Calculated properties

## CaLaO<sub>4</sub> (space group Cm, monoclinic)
r2SCAN+rVV10 results
V/N: 15.1 Å^3/atom

## CoFeSi (space group Pnma, orthorhombic)
r²SCAN results
heat of formation: -0.28 eV per atom

## PbNi<sub>6</sub>Y<sub>12</sub> (space group Im-3, cubic), (100)-oriented surface
r²SCAN results
surface energy per unit area: 1.21 J/m²

## C<sub>6</sub>H<sub>6</sub>O<sub>8</sub>N<sub>4</sub> (space group P2<sub>1</sub>/c, monoclinic)
r2SCAN+rVV10 results
calculated density: 1.92 g/cm³
ΔE vs. competing phases: 526 meV atom⁻¹
energy of cohesion: 4.61 eV per atom

## MoHfP (space group P-62m, hexagonal)
r²SCAN results
K<sub>0</sub>: 216 GPa

## Cr<sub>8</sub>O<sub>21</sub> (space group P-1, triclinic)
r2SCAN+U results
calculated density: 3.08 g/cm³
ΔE vs. competing phases: 38 meV atom⁻¹

## ZnMnGe (space group Cmcm, orthorhombic), (013)-oriented surface
r²SCAN results
surface energy per unit area: 0.62 J/m²

## Ir<sub>4</sub>EuSm (space group F-43m, cubic)
r²SCAN results
calculated density: 16.18 g/cm³
ΔE vs. competing phases: 4 meV atom⁻¹
density of states at the Fermi energy: 1.27 per eV per atom

## wurtzite-derived Mg<sub>2</sub>PN<sub>3</sub>
r2SCAN+rVV10 results
modulus of elasticity in shear: 94 GPa
tensile modulus: 237 GPa

## AlB2-type manganese diboride (space group P6/mmm, hexagonal), (10-11)-oriented surface
r²SCAN results
vacuum work function: 4.80 eV
measured: MnB2 (P6/mmm): work function = 4.14 eV (thermionic emission)

## MgLi<sub>2</sub>H<sub>4</sub> (space group Pbam, orthorhombic), (010)-oriented surface
r²SCAN results
surface energy per unit area: 0.32 J/m²

## CaTe3O8 (space group C2/c)
diffusion Monte Carlo on cohesion (with LDA's fixed nodes, against r2SCAN) results
DMC correction to the cohesive energy: -0.27 eV per atom

## Mn<sub>3</sub>GeO<sub>6</sub> (space group R3, rhombohedral)
r2SCAN+U results
maximum local magnetic moment: 4.12 μB
magnetization: 0.34 T
lowest energy among non-FM spin configurations, referenced to FM: -30 meV per magnetic atom

## CdSr<sub>2</sub>TeO<sub>6</sub> (space group C2/m, monoclinic)
r²SCAN results
heat of formation: -2.17 eV per atom

## scheelite calcium tungstate, (001)-oriented surface
r²SCAN results
surface energy per unit area: 0.58 J/m²

## 1T-GeS2 (space group P-3m1)
r2SCAN+rVV10 results
exfoliation energy per unit area: 17.4 meV Å⁻²

## AgBr<sub>2</sub>Cl (space group Cm, monoclinic)
HSE06 results
calculated minimum direct band gap: 1.84 eV

## SnBeAg<sub>2</sub>Te<sub>4</sub> (space group I-4, tetragonal)
HSEsol results
calculated VBM–CBM gap: 1.13 eV

## ZnMg<sub>2</sub>O<sub>3</sub> (space group P-3m1, trigonal), (10-12)-oriented surface
r²SCAN results
E<sub>vac</sub> − E<sub>VBM</sub>: 5.21 eV

## GaMg<sub>2</sub> (space group P-62c, hexagonal), (10-10)-oriented surface
r²SCAN results
vacuum work function: 3.90 eV

## AuCs<sub>3</sub> (space group C2/m, monoclinic)
optB86b-vdW results
calculated density: 3.48 g/cm³
ΔE vs. competing phases: 36 meV atom⁻¹
density of states at the Fermi energy: 1.02 per eV per atom

## ZnMn<sub>3</sub>N antiperovskite
r²SCAN results
heat of formation: -0.36 eV per atom

## SnCdCu<sub>2</sub>Se<sub>3</sub>S (space group Cm, monoclinic)
r²SCAN results
heat of formation: -0.47 eV per atom

## SrCa<sub>2</sub>P<sub>2</sub>O<sub>8</sub> (space group R-3m, rhombohedral)
AFQMC on cohesion (with the RPA's size correction) results
AFQMC cohesive energy: 5.78 eV per atom
correlation fraction of the cohesive energy (E<sub>coh</sub>^corr/E<sub>coh</sub>): 33.8 %